| Compound | Space group | System | Method | Remark | Result |
|---|---|---|---|---|---|
| the reaction Ru(acac)2(CO)2(g) + 2 Al(CH3)3(g) → Ru(s) + 2 Al(acac)(CH3)2(g) + 3/4 Hacac(g) + 1/4 CO2(g) | - | Hacac: acetylacetone (enol), acac: acetylacetonate | rev-vdW-DF2 | this method missed its lab check, putting depositions too far uphill | ΔE_el for the reaction -4.61 eV; Gibbs reaction energy at 200 °C, all gases at 1 bar each -4.15 eV; Gibbs reaction energy at 300 °C, all gases at 1 bar each -4.07 eV; Gibbs reaction energy at 400 °C, all gases at 1 bar each -4.00 eV |
| dissociation of gaseous SbCl2(NCO) into SbCl2 and NCO | - | - | r2SCAN-D4//ωB97X-D3(BJ) | not checked against measurements | bond dissociation energy at 0 K 3.25 eV |
| diamond cubic Si | Fd-3m | Al on Si's site next to In on Si's site, charge -1, spin 1/2, about C3v symmetry, nucleus: Si with 3 Si at 2.34 to 2.35 Å and 1 Al at 2.39 Å, 2.39 Å from the atom with the most spin, mean of 3 alike | PBEsol on HSE06 geometries | the isotropic part lacks core polarization | isotropic hyperfine constant a(²⁹Si) -4.67 MHz; axial component b of the ²⁹Si hyperfine tensor (A∥ = a + 2b) -2.51 MHz |
| VH2 + O⁻ channel of DEA to gaseous V(O)H2 | - | - | PBE0-D3(BJ)//ωB97X-D3(BJ) | not checked against measurements | reaction threshold energy from thermochemistry at 0 K 4.65 eV |
| the aqueous cleavage of the Si-N bond of Si(OH)2F-NHSiH3 (a cluster model of silicon nitride) by water | - | 3 further explicit waters, in pure water, associative path | B3LYP-D4/C-PCM | this method missed its lab check; ωB97M-V's Si-N barriers are far below those from measured etch rates | ΔG(lower → upper point) at T = 25 °C using the barrier-determining pair from ωB97M-V 59.5 kJ mol⁻¹ |
| interstitial H in amorphous InGaZnO4 (cooled at 270 K/ps) | - | charge -1, as a hydroxyl whose O is bonded to Ga at 1.91 Å, In at 2.24 Å, Zn at 2.33 Å, with the next O 1.98 Å from H | r2SCAN meta-GGA | a learned potential made the glass; this method's wavenumbers just missed their lab check | harmonic O-H stretching frequency 3570 1/cm; d_O-H 0.973 Å; net charge on H by Bader partitioning 0.60 e |
| MoF6(ads) → MoF5(ads) + F(ads) on Mo(110) at a F precoverage of 10.7 nm⁻² | - | periodic surface cell of 1.12 square nanometres | RPBE//rev-vdW-DF2 | the layer rearranges into a higher form than its reference, and a lower one may exist; the layer has a lower arrangement that the search missed; DFT didn't follow the whole path | activation energy (E_a) relative to the adsorbed reactant state 0.46 eV |
| gaseous W(CF3)Cl5 | - | - | PBE0-D3(BJ) | - | d(W-C), centre to ligand 2.260 Å; min. d(W-Cl) (central atom–ligand) 2.246 Å; longest W–Cl coordination distance at the W center 2.317 Å; IAO partial charge of the central W atom 1.30 e; Q_Bader of the central W 2.48 e |
| cubic elemental silver (Ag) | Fm-3m | nitrogen interstitial at an intrinsic-type stacking fault with (111) fault plane | PBEsol on rescaled r2SCAN geometries (VASP) | not checked against measurements | defect–fault interaction energy at the energetically preferred fault site, negative if attractive -0.216 eV |
| gaseous AuMe(CO) | - | name: carbonyl(methyl)gold | ωB97X-D3(BJ) | - | smallest gold–carbon internuclear separation (central atom to ligand) 1.959 Å; longest Au(center)–C(ligand) distance 2.050 Å; angle subtended at Au by two C atoms 180 ° |
| N_O in amorphous In-Ga-Zn-O (In:Ga:Zn = 1:4:1) | - | O site, d(Ga–O) = 1.81, 1.91 Å and d(In–O) = 2.12 Å in the defect-free cell | HISS | a learned potential made the glass; not checked against measurements, and a related check on crystals missed; a single hole may be bound too weakly; one site in one model | effective correlation energy U_eff -0.13 eV |
| Ge-Si hydrolysis aided by H2NCH2CH2NH2 (aqueous, SiGe modeled as the cluster GeH2(SiH3)-SiH3) | - | explicit solvation by 3 extra waters, 1 molar etchant, direct channel, not via an adduct | r2SCAN-D4/SMD//B3LYP-D4 | this method missed its lab check; rough, as its top isn't a saddle; ωB97M-V's barriers for Ge and SiGe are far above those from measured etch rates | Gibbs free energy barrier at 25 °C (largest rise from the reactants or any preceding minimum) 143.8 kJ mol⁻¹; lg(k/s⁻¹) per bond from Eyring theory at 25 °C and c(etchant) = 1 mol/L -12.4 |
| monoclinic zirconium oxide | - | point defect Os_Zr, M_tot = 1 μ_B at q = +3, M_tot = 2 μ_B at q = +2 | HISS | - | configuration-coordinate difference ΔQ between the q = +3 and q = +2 equilibrium geometries 2.00 amu^½ Å; largest single-atom relaxation between charge states +3 and +2 0.13 Å |
| Si dangling bond with three C back bonds near the interface of SiO2 on 4H-SiC{0001} polar faces | - | 0.8 Å into the 4H-SiC from interface 1, the Si face, (0001), of 4H-SiC against SiO2, total charge 0, reaction: Si-H → H in one of that atom's back bonds | r2SCAN meta-GGA | one path at one site in one model; the same calculation in HSE06 missed its lab check | E_a,fwd 3.30 eV; reverse reaction barrier 0.17 eV; energy of the final state relative to the initial state 3.13 eV |
| reaction COH* → OH* + C* on Si-terminated hexagonal MoSi2(10-11) | - | - | RPBE//rev-vdW-DF2 | - | activation energy (E_a) relative to the adsorbed reactant state 0.90 eV |
| monoclinic hafnium dioxide | P2_1/c | nearest-neighbor V_Hf–F_O pair, charge state -3, at the O site coordinated by 3 Hf at 2.04–2.14 Å | r2SCAN meta-GGA | such values missed their lab check | O 1s binding energy shift from the defect-free crystal in the initial-state approximation, for one atom 3.3 Å from the defect centre (lower value of 2 site types at this distance) -0.54 eV; O 1s BE shift vs. defect-free bulk in the initial-state approximation (single atom 3.3 Å from the defect centre, higher-valued of 2 environments at this distance) -0.44 eV; O 1s E_B(defective) − E_B(pristine), initial state only, single atom, 3rd highest value of 3 kinds of site at 3.5 Å from the defect centre -1.17 eV; oxygen 1s initial-state chemical shift in binding energy, referenced to the perfect lattice, for the atom with the 2nd highest value among 3 distinct kinds lying 3.5 Å from the centre of the defect -0.49 eV; initial-state O 1s ΔBE referenced to the defect-free host (1 atom, distance to defect center 3.5 Å, algebraic maximum over 3 nonequivalent sites at that distance) -0.40 eV; O 1s initial-state CLS (binding-energy scale, perfect-crystal reference) of one atom at a distance of 3.6 Å from the defect centre -0.39 eV |
| Cl in place of Si at the WSi2(110) (tetragonal) / TaN(0001) (WC-type, Ta-terminated) coincidence interface | - | one solute atom per 0.71 nm², with TaN strained 3.1% and 2.3% to fit a 4:9 surface-cell match at 0.2° rotation | r2SCAN meta-GGA | this method missed its lab check; an idealized interface, with no sites tried inside the TaN; the host has moments that may be an artifact; the conductor would break within itself first | ΔW_sep per solute atom (Rice-Wang), solute on the TaN fracture surface, negative for embrittlement -5.17 eV; change in work of separation per unit area, solute on the TaN fracture surface -1.17 J/m² |
| ZB AlN containing 16.7% zinc and 16.7% silicon (cation basis) | - | zero stress, one Al32Zn8Si8N48 special quasirandom structure (SQS) | r2SCAN+rVV10 | not checked against measurements | relative energy (wurtzite phase = 0) -0.7 meV per formula unit |
| gas-phase DEA pathway of Mo(C2H4)(CO) with Mo(C2H4)⁻ as the ionic fragment and CO as the neutral fragment | - | - | PBE0-D3(BJ)//ωB97X-D3(BJ) | not checked against measurements; a ground state's spin is unsure | reaction threshold energy from thermochemistry at 0 K 0.95 eV |
| an isolated pair of neutral Fe and Rh atoms | - | lowest electronic state found, spin-unrestricted | scalar-relativistic r2SCAN | - | expectation value of the total spin-squared operator S² at r = 2 Å 8.84 |
| polar orthorhombic (Pca21) Hf0.5Zr0.5O2 with Sc on 6.25% of the cation sites and compensating vacancies on 1.56% of the O sites | - | (001) film at +2% biaxial strain, one quasi-random Hf15Zr15Sc2O63 cell, lowest unconstrained path found for polarization reversal in 32 formula units | HSE06 on r2SCAN+rVV10 geometries | not checked against measurements; the path passes a structure below both polar states | polarisation switching barrier 7.0 meV per formula unit |
| Hf(OEt)4 adsorbed on Si0.5Ge0.5(100)-(2×1), with one H on each dimer atom | - | coverage 0.41 per nm², reacted: its Hf on 1 Ge, 1 of its O on 1 Si, inserted into a surface bond, and in the surface 1 Ge-Si bond opened | HSE06-D3//r2SCAN+rVV10 | not checked against measurements; one random arrangement of the alloy; counts from the monomer, though the vapour can be largely dimers; other products may be lower | ΔE_ads, reactive, from the gas phase (exothermic < 0) -0.90 eV |
| (101) surface of α-cristobalite SiO2 with 4.9 Q³ silanols/nm² | - | band of the Hf-N stretch of N bonded to two C and Hf (mixed with the rock of CH3 bonded to N; one mode per cell) at the reacting site after the step O-H* + HfCp(NMe2)3 → O-Hf(C5H5)(NMe2)2* + HNMe2, slab model with a cell area of 1.6 nm² | DFT (PBEsol) | such values missed their lab check in r2SCAN+rVV10; the product may have lower forms | ν̃_harm 528 1/cm |
| cubic nickel disilicide (NiSi2) | Fm-3m | free-standing (111) nanofilm (thickness 2.18 nm), 21 atomic planes, both surfaces ending in Si 0.78 Å above the adjacent Ni plane as cut | PBEsol on rescaled r2SCAN geometries | not checked against measurements | formation energy per atom relative to the parent bulk crystal at 0 K 0.092 eV/atom; excess energy normalized by the nominal surface area at 0 K 1.23 J/m² |
| self-trapped holes (a peroxide at charge +2) in amorphous In-Zn oxide (In:Zn = 5:1) | - | on atoms within a few Å of an O site at the top of the valence band, originally bonded to Zn at 1.97 Å, Zn at 1.98 Å, In at 2.18 Å, Zn at 2.19 Å, In at 2.61 Å | HSE06 hybrid DFT | a learned potential made the glass; not checked against measurements, and a related check on crystals missed; one site in one model | (0/+2) level's depth below the conduction band minimum 0.92 eV; (0/+2) level relative to the valence band maximum 0.86 eV |
| bulk MgCl2 | R-3m | etch reaction MgCl2(s) + HI(g) → MgClI(g) + HCl(g) | RPBE//r2SCAN+rVV10 | only r2SCAN+rVV10 has a lab check's verdict | ΔE_overall per atom removed 1.46 eV |
| AlH(CH3)2 + Si2Cl6 → AlH(SiCl3)(CH3) + SiCl3CH3 (silylation, gas phase) | - | - | r2SCAN-D4//ωB97X-D3(BJ) | not checked against measurements | reaction enthalpy ΔH_r (298 K) -29.0 kJ mol⁻¹ |
| gas-phase reaction B(SH)3 → B(SH)2 + SH | - | - | a collision-limit estimate on PBE0-D3(BJ) | not checked against measurements | log10 of the upper limit to the high-pressure-limit rate constant (s⁻¹) at 200 °C -27.4; log10 of the upper limit to the high-pressure-limit rate constant (s⁻¹) at 300 °C -19.5; log10 of the upper limit to the high-pressure-limit rate constant (s⁻¹) at 400 °C -13.9 |
| bare Cu(111) | - | reaction C2H3O2* + H2 → AcOH + H* at a full inhibitor layer of acetic acid (bound by AcOH → C2H3O2* + ½ H2; 6.7 per nm²), 1.48 nm² cell, gas at 10 Pa | transition-state theory on r2SCAN+rVV10 | this method missed its lab check on layers' densities and losses; a higher saddle may lie on the way; other bonds change too | Arrhenius activation energy of the reaction from the adsorbed state at 250 °C 0.68 eV; log10 of the first-order pre-exponential factor for reaction of the adsorbed species in s⁻¹ at 250 °C 11.6; log10 of the rate constant from the adsorbed state in s⁻¹ at 250 °C 5.1; log10 of the reverse rate constant in s⁻¹ at 250 °C 8.3; log10 of the reaction probability at 250 °C -9.6 |
| clean Co(0001) | - | Mo atom (in ClMoO2; bonded to 2 O and Cl, and to 2 Co of the surface) of reacted MoO2Cl2 (split into ClMoO2 (on Co) and Cl (on Co)), coverage = 1.19/nm2 | r2SCAN ΔSCF on r2SCAN+rVV10 geometries | its lab check passed, but had no case like this; its calibration, in a metal, may not carry over; other products may be lower; less sure for a transition metal in a compound | binding energy E_b of the molybdenum 3d5/2 level with respect to the Fermi energy after calibration to one experimental line 229.16 eV |
| gallium(III) arsenide (GaAs) | - | nearest-neighbor H_i–H_i pair, charge 0, Cs but nearly D2d symmetry, local vibrational mode: the 3rd highest of 4, mainly a rattling of the whole H2 molecule | r2SCAN meta-GGA | - | modal KE fraction on the other defect H 0.54; fraction of the mode's kinetic energy on one of the two H atoms of the defect 0.45; displacement angle θ relative to ⟨100⟩ (other H of the two in the defect) 21 ° |
| fluorine at the coincidence-lattice interface between the (111) face of Ir and the (0001) face of Ti | - | minimum-energy site, one solute / 1.02 nm², 16:13 surface supercell match, θ = 13.9°, Ti strains 2.7% and 2.7% | r2SCAN meta-GGA | an idealized interface, with no sites tried inside the Ti; the interface's composition is only metastable; a lower structure may exist; a lower, rearranged form isn't counted | smallest F-Ti spacing around the F solute 2.01 Å; Hirshfeld-projected local moment on the F impurity atom 0.00 μB; Voronoi cell volume of the F solute 12.2 Å³ |